Computed values

| formula | case | theory | remark | result |
|---|---|---|---|---|
| fluorinated monoclinic ZrO2(-111), with 18.0 F per nm² | etch step *ZrF5 + *O + HF(g) + H2O(g) → *ZrF5-F + *O-H + H2O(g) (HF splitting its H-F bond over ZrF5 and O, with H2O as the proton's relay), 1.33 nm² cell | rev-vdW-DF2//r2SCAN+rVV10 | not checked against measurements; the surface is metastable, as it has a lower form | total binding energy of the two co-adsorbed molecules before reaction (negative if bound) -1.55 eV |
| fluorinated α-Al2O3(0001), with 15.3 bridging F per nm² | etch step *AlF3 + *O + HF(g) + H2O(g) → *AlF3-F + *O-H + H2O(g) (HF splitting its H-F bond over AlF3 and O, with H2O as the proton's relay), supercell cross-section 1.37 nm² | rev-vdW-DF2//r2SCAN+rVV10 | not checked against measurements | total binding energy of the two coadsorbed reactants relative to the free molecules and surface (negative if bound) -0.65 eV |
| amorphous SiO2 with 4.1 OH per nm² | etch step (*O)3Si(OH) + HF(g) + H2O(g) → (*O)2SiF(OH) + *OH + H2O(g) (HF breaking the Si-O back bond, with H2O as the proton's relay), at a site where one Si atom starts bonded to O at 1.59, O at 1.61, O at 1.64, O at 1.65 Å, 1.45 nm² cell | RPBE//r2SCAN+rVV10 | not checked against measurements; one patch of a glass that a learned potential made; one site of one small amorphous model; the surface is metastable, as it has a lower form | total binding energy of the two co-adsorbed molecules before reaction (negative if bound) -0.85 eV; reaction energy ΔE = E(separated products) − E(separated reactants) -1.06 eV; ΔE (separated reactants → separated products, best site) -1.25 eV; ΔE_rxn (separated reactants → adsorbed products, before desorption) -1.39 eV |
| β-Si3N4(0001) with 6.0 F and 6.0 NH per nm² | etch step (*N)2(*NH)SiF + HF(g) + NH3(g) → (*N)2SiF2···*NH2 + NH3(g) (HF adding across the Si-N back bond (to *NH), with NH3 as the proton's relay), 1.50 nm² cell | RPBE//r2SCAN+rVV10 | not checked against measurements | total binding energy of the two coadsorbed reactants relative to the free molecules and surface (negative if bound) -0.55 eV; reaction energy ΔEr (free reactants → free products) 0.78 eV; ΔE (separated reactants → adsorbed products) 0.68 eV; E_des of the gaseous product 0.10 eV |
| NH2/OH/NH-terminated a-Si2N2O (1.7, 3.4 and 3.4 groups/nm², respectively) | etch step (*NH)(*O)SiF2 + HF(g) + HF(g) → (*O)SiF3···*NH2 + HF(g) (HF adding across the Si-N back bond, with a second HF as the proton's relay; once the site has reacted with 1 HF), 1.18 nm² cell, at the silicon atom that initially has bonds of 1.58 and 1.60 Å to fluorine, 1.62 Å to oxygen and 1.68 Å to nitrogen | rev-vdW-DF2//r2SCAN+rVV10 | not checked against measurements; one patch of a glass that a learned potential made; one site of one small amorphous model; the surface is metastable, as it has a lower form | total binding energy of the two coadsorbed reactants relative to the free molecules and surface (negative if bound) -1.24 eV; overall reaction energy at the best site identified (reactants and products both separated) -0.48 eV |
| Si(100)-(2×1), with one OH and one H on each dimer, and every OH on the same side of the row | etch step (*Si)2(*SiH)Si(OH) + HF(g) + HF(g) → (*Si)(*SiH)SiF(OH) + *SiH + HF(g) (HF breaking the Si-Si back bond, with a second HF as the proton's relay), 1.18 nm² cell | r2SCAN+rVV10 | not checked against measurements | total binding energy of the two co-adsorbed molecules before reaction (negative if bound) -1.49 eV; reaction energy ΔE = E(separated products) − E(separated reactants) -0.99 eV; ΔE_rxn (separated reactants → adsorbed products, before desorption) -1.29 eV; energy change on desorption of the gaseous product 0.30 eV |
| (100) germanium with a 2×1 dimer reconstruction and every dimer atom singly H-terminated | etch step (*Ge)2(*GeH)GeH + HF(g) + H2O(g) → (*Ge)2GeHF + *GeH2 + H2O(g) (HF breaking the Ge-Ge dimer bond, with H2O as the proton's relay), supercell cross-section 1.28 nm² | HSE06-D3(BJ)//r2SCAN+rVV10 | not checked against measurements | total binding energy of the two coadsorbed reactants relative to the free molecules and surface (negative if bound) -0.72 eV; reaction energy ΔEr (free reactants → free products) -0.23 eV; ΔE (separated reactants → adsorbed products) -0.54 eV; E_des of the gaseous product 0.31 eV |
| fluorinated anatase TiO2(101), with 5.2 terminal F and 5.2 bridging F per nm² | etch step *TiF2 + *O + HF(g) + HF(g) → *TiF2-F + *O-H + HF(g) (HF splitting its H-F bond over TiF2 and O, with a second HF as the proton's relay), supercell cross-section 1.16 nm² | HSE06-D3(BJ)//r2SCAN+rVV10 | not checked against measurements | total binding energy of the two coadsorbed reactants relative to the free molecules and surface (negative if bound) -0.58 eV; reaction energy ΔEr (free reactants → free products) 0.70 eV; ΔE (separated reactants → adsorbed products) 0.42 eV; E_des of the gaseous product 0.28 eV |